Computed values

Calculations on RhCo6Ni5 (P3m1) with r²SCAN (remark: doubtful: it includes the strain energy of another functional's geometry) yield a formation energy of 0.02 eV per atom.